Computed values

Within CAM-B3LYP, Al4InAsPSb3 (Cm) (remark: doubtful: it includes the strain energy of another functional's geometry) is found to have an alloy formation enthalpy from the Cm parent compounds InAl4As2Sb3 and InAl4P2Sb3 of 1.221 meV/atom.